Computed values

Ru(CH3)(CO) on Ru(0001)
functional: rev-vdW-DF2
remark: some starts fell apart, so it may be short-lived
shortest adsorbate-surface Ru-Ru bond length: 2.37 angstrom
shortest C-Ru distance (adsorbate C, surface Ru): 1.99 angstrom
maximum Ru-C bond length within the adsorbate: 2.07 angstrom
maximum C-H bond length within the adsorbate: 1.11 angstrom
C–O bond distance in the adsorbate: 1.19 angstrom